formula; symmetry; system; functional; ionization energy [eV]
Pb3 S5 Zn2; No. 12; (010)-oriented surface, 8.2 Å thick; HSE; 5.41
Al2 Ge1 Te1; No. 122; (110)-oriented surface, 14.8 Å thick; SCAN; 5.00
Br3 Ca1 Cs1; No. 63; (100)-oriented surface, 6.4 Å thick; HSE; 5.64
Na2LiCoH6; Fm-3m; (110) surface, 4.9 Å film; LDA; 4.09
CeSiO4; I41/amd; (110) surface, 9.9 Å film; r²SCAN; 7.65
S4 Te1 Zr1; No. 10; freestanding sheet, 4 layers thick; r2SCAN+D3(BJ); 6.09
ordered In₀.₅Al₀.₅Sb; No. 160; (112̄0)-oriented surface, 6.7 Å thick; GGA-PBEsol; 4.79
Ca1 H1 P1 Zn1; No. 166; (112̄0)-oriented surface, 9.9 Å thick; r²SCAN; 4.17
Li2TeI6; R-3; sheet, 2 layers; PBEsol+D3(BJ); 6.42
F3 Pb1; -; (001) surface slab, ≈9 Å thick, F → Cl substitution at the outermost F sites; HISS; 8.91
Ag2 Ba1 S2 Se2 Sn1; No. 5; (100)-oriented surface, 8.2 Å thick; vdW-DF-C09; 5.32
Ga1 N6 Sc3 Y2; No. 12; (100)-oriented surface, 6.9 Å thick; GGA-PBEsol; 2.98
Au1 Hf1 N1; No. 139; (100)-oriented surface, 3.9 Å thick; GGA-PBEsol; 4.77
HfS2Cl2; -; sheet; r²SCAN; 6.37
Bi3SbSe6; P21/m; (010) surface, 8.2 Å film; HSE12s; 5.71
V2TiO5; Cmcm; (001) surface, 14.6 Å film; r2SCAN+D3(BJ)-ATM; 3.87